Simulation summary

## Bi₂S₂Se (space group #166), +1.6% uniaxial strain along [1-100], other dimensions held
rev-vdW-DF2 results
lowest zone-centre optic mode frequency (negative when imaginary): 43.44 1/cm

## Mo₂C (space group #58), on the lattice of Nb2C
DFT (r2SCAN) results
density of states within about 0.2 eV of the Fermi energy: 0.625 states/eV per atom
direction-averaged ωp: 5.129 eV
orientationally averaged ρλ figure of merit: 9.350 10⁻¹⁶ Ω m²

## Bi₃AuNi (space group #11), +2.25% shear strain between [010] and [001]
HISS results
density of states within about 0.2 eV of the Fermi energy: 0.348 states/eV per atom
total energy per atom referenced to zero strain: 0.367 meV per atom
shear stress τ: 0.235 GPa

## Ag₂BaSiS₂Te₂ (space group #5)
hybrid DFT (HSE06) results
me*: 0.47 m_e

## GeC (space group #136)
DFT (r2SCAN) results
D_calc: 5.611 g/cm3
mean distance to the closest neighbouring atom: 1.953 Å
a-axis lattice constant: 5.575 Å
c-axis length: 3.224 Å
average Ge-site bond length (4 nearest neighbors): 1.980 Å

## Ba2BiSbO6 (space group R-3)
DFT (r2SCAN) results
lowest zone-centre optic mode frequency (negative when imaginary): 24.33 1/cm

## rocksalt SrO
hybrid DFT (HSE06) results
computed Eg: 4.77 eV
experimental value: band gap 5.8 eV

## AuCs₂H₅ (space group #107)
DFT (r2SCAN) results
me*: 0.78 m_e

## RhTi₂ (space group #139)
DFT (PBEsol) results
mean atomic volume: 14.9 Å³ per atom

## RhPt₂ (space group #139)
PET-MAD-S 1.6 (machine-learned potential) results
mean atomic volume: 14.8 Å³ per atom

## V₄CP₂N (space group #164)
DFT (PBEsol) results
remark: without LO-TO splitting
ω_max(Γ): 670 1/cm

## PbBaF₆ (space group #148), +4.5% shear strain between [1-100] and [0001]
DFT (PBEsol) results
computed Eg: 3.29 eV

## Ir₇Fe (space group #225)
DFT (r2SCAN) results
remark: not the ground state
E_form: -0.06 eV/atom

## Zn₂CdSeTe₂ (space group #156)
DFT (r2SCAN) results
me*: 0.11 m_e

## L21 TiMnCo₂
r2SCAN+rVV10 results
remark: doubtful
mean atomic volume: 12.4 Å³ per atom

## InRh₂Zn (space group #225)
DFT (r2SCAN) results
mean atomic volume: 14.9 Å³ per atom